DFT results

According to r2SCAN, Al4MgY [P-3m1] has a position of the reflectivity dip of 600 nm and a dip reflectance of 65 %.
According to r2SCAN, BIr3Mg3Zn2 [P-62m] has a position of the reflectivity dip of 740 nm and a dip reflectance of 44 %.